PET-OMAD-S (machine-learned potential) gives Sr2Ag2PSb [P-6m2] (+4.5% biaxial strain in the (10-10) plane, other dimensions held) a strain energy of 33.21 meV/atom and an average in-plane normal stress (+ tensile, − compressive) of 4.250 GPa.
optPBE-vdW predicts that C12H12Cl12 [P-1] (remark: doubtful: it includes the strain energy of another functional's geometry) has a ΔE_f of -0.22 eV/atom.
HSE06 gives Sc₂Re₂BC₂ [P1] an average DOS within approximately ±0.4 eV of the Fermi level of 0.286 states/eV per atom.
r²SCAN gives Sr2HfPtO6 [Fm-3m] a cell volume per atom of 13.0 A^3/atom.
optB88-vdW predicts that rock-salt GaTe [Fm-3m] (at 6 GPa) has an average DOS within approximately ±0.2 eV of the Fermi level of 0.376 states/eV per atom and a mean carrier speed at the Fermi energy of 11.94 10⁵ m/s.
SevenNet-l3i5 (machine-learned potential) gives CuZr₂Sb₃ [P4̄m2] (+2% isotropic strain within the (001) plane) a strain energy of 3.343 meV/atom and an average in-plane normal stress (+ tensile, − compressive) of 0.730 GPa.
r²SCAN predicts that BAl₃As₂P₂ [Pm] has a ⟨d_NN⟩ (B site, 4-fold coordination) of 2.113 Å.
MACE-MPA-0+D3(BJ) (machine-learned potential) gives Hf₂ZrSnS₈ [P1] a cell volume per atom of 21.9 A^3/atom.